{"compound": "H-passivated Si(110) slab, one H per top Si atom, with 6.4 H per square nanometre adsorbed on it", "system": "1.25 nm² supercell", "method": "r2SCAN+rVV10", "remark": "a rebuilt layer, which a real surface needn't reach; this method missed its lab check on level shifts", "valence band maximum of the slab's upper half relative to vacuum [eV]": -4.89, "conduction band edge of the slab's upper half on the absolute (vacuum) scale [eV]": -3.58}
{"compound": "initially bare AlN(10-10), after replacing 1.1 N per nm² by 3 Br each", "system": "0.93 nm² cell", "method": "HSE06//r2SCAN+rVV10", "valence band maximum of the slab's upper half relative to vacuum [eV]": -7.12, "conduction band edge of the slab's upper half on the absolute (vacuum) scale [eV]": -2.94}
{"compound": "β-Si3N4(10-10) after 3.0 exchange reactions per nm² on the bare surface, each replacing 2 N with 3 O", "system": "1.32 nm² supercell", "method": "HSE06//r2SCAN+rVV10", "remark": "a rebuilt layer, which a real surface needn't reach; this coverage is unstable against its neighbours, or a lower structure was missed", "valence band maximum of the slab's upper half relative to vacuum [eV]": -7.67, "conduction band edge of the slab's upper half on the absolute (vacuum) scale [eV]": -2.84}